Simulation summary

NdRhCu (Imma); r2SCAN meta-GGA; formation energy from the elements: -0.5 eV atom⁻¹
SnMnLi2Se4 (I-4); r2SCAN meta-GGA; formation energy from the elements: -1.0 eV atom⁻¹